We ran HSE06 on tetragonal intermetallic TiBi4 [P4/mcc, No. 124] (remark: doubtful) and found that its density of states within about 0.2 eV of the Fermi level is 0.462 states/eV per atom.